Computed values

## antiperovskite Ca3SbN
AFQMC on cohesion (against r2SCAN+rVV10) results
auxiliary-field quantum Monte Carlo correction to the cohesive energy: -0.36 eV/atom